DFT results

FeCo2Ge2 (space group Pmma) by r²SCAN -> formation energy -0.1 eV per atom
LaFeTeO6 (space group P312) by HSE -> formation energy -2.0 eV per atom